First-principles data

methylated silica glass (SiCOH) with three Si atoms for every two methyl groups (simulation cell Si₂₇C₁₈O₄₅H₅₄), one CO molecule, at one cell's bottleneck, centred 1.86 Å from the nearest atom of the undisturbed glass, closest contact O to H 2.24 Å, at the transition state by r2SCAN+rVV10 (remark: the glass is a bond-switching model) → rigid-host harmonic ω_max of the guest 2180 cm-1, 2nd highest harmonic frequency from the guest-only partial Hessian 210 cm-1, 3rd highest guest harmonic frequency in the frozen-host approximation 190 cm-1, harmonic wavenumber ν̃ of the 4th highest guest mode in a rigid glass matrix 130 cm-1, harmonic wavenumber ν̃ of the 5th highest guest mode in a rigid glass matrix 130 cm-1
low-density amorphous form of SiO₂, one Xe atom, at one cell's bottleneck, in a ring of 9 Si and 9 O atoms, centred 2.56 Å from the nearest atom of the undisturbed glass, closest contact Xe to O 2.98 Å, at the transition state by r2SCAN+rVV10 (remark: the glass is a bond-switching model) → rigid-host harmonic ω_max of the guest 120 cm-1, 2nd highest harmonic frequency from the guest-only partial Hessian 40 cm-1